Simulation summary

1. Ba<sub>2</sub>HfS<sub>2</sub>Se<sub>2</sub> (I4/mmm, No. 139): PBEsol shear modulus (Hill average) 30.49 GPa, Young's modulus (Hill average) 78.09 GPa, elastic constant C11 132.2 GPa, elastic constant C12 30.46 GPa, elastic constant C13 26.39 GPa
2. Ba2CN2BrCl (Cm): HSE06 shear modulus (Hill average) 11.77 GPa, Young's modulus (Hill average) 31.72 GPa, highest zone-centre vibration of the computed cell 2028 cm⁻¹, energy of mixing from Ba2CN2Br2 and Ba2CN2Cl2 in the C2/m structure 5.333 meV/atom, Poisson's ratio (Hill average) 0.347, longitudinal speed of sound in a polycrystal 3.585 km/s
3. Y<sub>2</sub>ZnPt<sub>3</sub> (R-3m, No. 166): PET-OMat-S (machine-learned potential) shear modulus (Hill average) 56.04 GPa, Young's modulus (Hill average) 147.5 GPa, elastic constant C11 242.9 GPa, elastic constant C12 75.92 GPa, elastic constant C13 84.04 GPa, elastic constant C33 228.3 GPa
4. Cr<sub>6</sub>Al<sub>2</sub>GaC<sub>3</sub> (C2/m, No. 12): MACE-MPA-0 (machine-learned potential) shear modulus (Hill average) 96.47 GPa, Young's modulus (Hill average) 248.5 GPa, highest zone-centre vibration of the computed cell 581.8 cm⁻¹, energy of mixing from Cr2AlC and Cr2GaC in the R-3m structure -1.376 meV/atom, Poisson's ratio (Hill average) 0.288, longitudinal speed of sound in a polycrystal 7.404 km/s
5. HfBC (P63/mmc): PET-OMat-S (machine-learned potential) shear modulus (Hill average) 151.5 GPa, Young's modulus (Hill average) 372.6 GPa, elastic constant C11 570.3 GPa, elastic constant C12 138.2 GPa, elastic constant C13 156.1 GPa, elastic constant C33 226.0 GPa
6. Hg7S2Se2Te3 (R3m): PBEsol shear modulus (Hill average) 13.59 GPa, Young's modulus (Hill average) 37.22 GPa, elastic constant C11 70.14 GPa, elastic constant C12 37.55 GPa, elastic constant C13 33.86 GPa, elastic constant C33 78.35 GPa
7. Sc2Ni5RhB4 (Cmmm): PET-OMat-S (machine-learned potential) shear modulus (Hill average) 111.8 GPa, Young's modulus (Hill average) 284.9 GPa, highest zone-centre vibration of the computed cell 697.3 cm⁻¹, Poisson's ratio (Hill average) 0.275, longitudinal speed of sound in a polycrystal 7.298 km/s, transverse speed of sound in a polycrystal 4.068 km/s
8. BaSr<sub>3</sub>Ag<sub>4</sub>Se<sub>6</sub> (Cm, No. 8): SevenNet-0 (machine-learned potential) shear modulus (Hill average) 14.62 GPa, Young's modulus (Hill average) 38.99 GPa, highest zone-centre vibration of the computed cell 151.6 cm⁻¹, energy of mixing from Ba2Ag2Se3 and Sr2Ag2Se3 in the C2/m structure -5.388 meV/atom, Poisson's ratio (Hill average) 0.333, longitudinal speed of sound in a polycrystal 3.196 km/s